Simulation summary

* aluminum nitride (space group P63mc), temperature: 300, grain: 20: Boltzmann equation in PET-OMAD, on a structure that the potential relaxed and DFT didn't κ_l,avg (grain size 20 nm, 300 K, MLIP-BTE) 34.92 W/m·K
* Ca3N2 (space group Ia-3), temperature: 300, grain: 20: Boltzmann equation in PET-MAD, on a structure that the potential relaxed and DFT didn't κ_l,avg (grain size 20 nm, 300 K, MLIP-BTE) 2.52 W/m·K